Simulation summary

| formula | case | functional | remark | change in apparent activation energy relative to the clean surface, both measured from the gas phase [eV] |
|---|---|---|---|---|
| MoCl5* dissociation to MoCl4* + Cl* on Cl/Mo(110) with an initial coverage of 8.0 Cl atoms/nm² | surface cell area 1.12 nm² | optB88-vdW//rev-vdW-DF2 | the same calculation in rev-vdW-DF2 missed its lab check on clean surfaces' barriers; the barrier may be too high, as the path starts above the reactants' lowest state; the layer rearranges into a higher form than its reference, and a lower one may exist; the barrier may be too low, as DFT didn't follow the whole path; the clean surface's value is doubtful; it binds differently on the clean surface | 5.64 |
| HCl* → Cl* + H* on Cl-precovered Ru(0001) (7.9 Cl atoms/nm²) | surface cell area 1.02 nm² | rev-vdW-DF2 | this method missed its lab check on clean surfaces' barriers; it binds differently on the clean surface; the clean surface's value is doubtful | 0.53 |
| reaction Rh(C2H4)2(Cp)* → Rh(C2H4)(Cp)* + C2H4* on Rh(111) precovered with 5.7 NH per nm² | surface cell area 1.57 nm² | RPBE//rev-vdW-DF2 | it binds differently on the clean surface | -0.05 |
| reaction Ir(MeCp)(chd)* → Ir(cyclo[CH2CHCHCHCHCH])(MeCp)* + H* on Ir(111) precovered with 1.2 (MeCp) per nm² | 1.61 nm² cell, chd: 1,3-cyclohexadiene | RPBE//rev-vdW-DF2 | it binds differently on the clean surface | 0.83 |